Calculated properties

formula  space group  case  theory  remark  result
the gas-phase dissociative electron attachment e⁻ + AlBr2I → AlBr2⁻ + I  -  -  B2GP-PLYP-D3(BJ)//ωB97X-D3(BJ)  not checked against measurements  thermochemical threshold at 0 K 0.98 eV
TiB2 (titanium diboride)  P6/mmm  1/3[11-20](0001) slip, between atomic planes 1.61 Å apart  r²SCAN  not checked against measurements  unstable stacking energy, atoms relaxed laterally as well as along the fault normal 3260 mJ/m²; normalized displacement at the GSFE curve maximum, with sideways relaxation also allowed 0.4
non-crystalline Al2O3 carrying 7.2 OH per nm² of surface  -  O atom (in C2H4O; bonded to C, and to 2 Al of the surface) of reacted MeCHO (bonded to the surface, from which H2O came loose), coverage 0.90 per nm²  HSE06 ΔSCF on r2SCAN+rVV10 geometries  not checked against measurements; one small patch, and a learned potential made the glass; the surface is metastable, as it has a lower form; other products may be lower  core-level O 1s binding-energy shift (relative to O bonded to C in gaseous MeCHO) -1.52 eV
gas-phase reaction TaCl3(OH)2 → TaCl3(OH) + OH  -  -  PBE0-D3(BJ)  -  d(Ta-O) to the leaving ligand in the reactant 1.871 angstrom; total Mayer-Wiberg bond order to the leaving ligand 1.06; relaxed force constant (1/compliance constant) of the scissile bond 385 N/m; q_Bader(LG), reactant (LG = leaving group) -0.54 e; vertical electronic dissociation energy (unrelaxed fragments) 520 kJ/mol
the reaction Ti(C6H6)* → Ti* + C6H6* on Al-terminated γ-TiAl(110)  -  -  r2SCAN+rVV10//rev-vdW-DF2  the same calculation in rev-vdW-DF2 missed its lab check; the energy of spin polarization is rev-vdW-DF2's; may be too high, as its change with spin is borrowed; the slab's lower magnetic state isn't used  E_TS − E_IS, with the adsorbed reactant as initial state 2.61 eV
TiO2:Al,H (rutile, 1 Al_Ti + 1 H_i in 8 f.u.)  -  lowest arrangement found, (110) film at -2% biaxial strain, space group P1, the ideal rutile cell's axes a ≤ b, single domain at 0 K and fixed strain  DFT-LDA  the same calculation in r2SCAN+rVV10 missed its lab check; the cell is polar, so this may be a frozen ferroelectric's response; r2SCAN+rVV10 missed a lab check of how strain shifts anatase's soft mode; undoped rutile TiO2 comes out much too soft  induced out-of-plane polarisation at a field of 1 MV/cm, in the softer sense 7.28 μC cm⁻²; electrostatic energy density stored at 1 MV/cm in the dielectrically softer direction along the film normal 3.88 J/cm³
gas-phase reaction TaCl3(OiPr)2 → TaCl2(OiPr)2 + Cl  -  -  PBE0-D3(BJ)  -  BDE_298 405.7 kJ/mol; entropy change of the reaction at 298 K and 1 bar 150 J/(mol K)
gaseous SnMe(NH2)  -  name: amido(methyl)tin  ωB97M-V//ωB97X-D3(BJ)  not checked against measurements  vertical ionisation energy (VIE) 8.31 eV; ionization energy (adiabatic) 8.01 eV; electron affinity at the fixed neutral geometry 0.09 eV; electron affinity (adiabatic) 0.32 eV; anion vertical electron detachment energy (VEDE) 0.51 eV